Calculations on AgPdCl3 (C2/m) with r2SCAN+rVV10 yield a m*_DOS (electrons) of 2.6 m₀, an effective DOS Nc (T = 300 K) of 1.1e+20 per cm³, an energy separation to the next conduction band of 0.46 eV, a hole mass of 2.3 m₀, an effective hole mass for density of states calculations of 5.2 m₀ and a Nv at 300 K of 3e+20 per cm³.